IrPt₂ in I4/mmm, tetragonal was studied in DFT (PBEsol), where its average volume per atom equals 14.7 Å^3/atom.
CaBi2ZrO6 in R3 (at 4.5 GPa) was studied in DFT (PBEsol), where its average volume per atom equals 14.1 Å^3/atom.
Within DFT-LDA, CsRbCaBrI₃ in Imm2, orthorhombic is found to have an average volume per atom of 42.3 Å^3/atom.
Within PET-OMAD-S (machine-learned potential), hafnium(IV) sulfide (HfS₂) in C2/m, monoclinic is found to have an average volume per atom of 21.6 Å^3/atom.